Simulation summary

F-covered SiO2(0001) (α-quartz, 9.7 F/nm²), etch step (*O)2SiF2 + HF(g) → (*O)SiF3 + *OH (HF breaking the Si-O back bond), 1.44 nm² cell; r2SCAN+rVV10 (remark: charges from the smooth valence density); total Bader charge of the atoms that came from the gas (at the transition state) -0.09 e; total Bader charge of the atoms that came from the gas (with the products adsorbed) -0.14 e
bare β-Si3N4(10-10), etch step HF(g) → F (on 1 Si) + H (on 1 N), with the surface's N-Si parted (HF splitting its H-F bond, starting over Si and N), 1.32 nm² cell; r2SCAN+rVV10 (remark: the product has a lower form; charges from the smooth valence density); total Bader charge of the atoms that came from the gas (with the products adsorbed) -0.33 e